We ran PET-OMAD-S (machine-learned potential) on Cs6Y2ScAs3Se3 [P-62m, no. 189] and found that its V/N is 42.5 Å³/atom.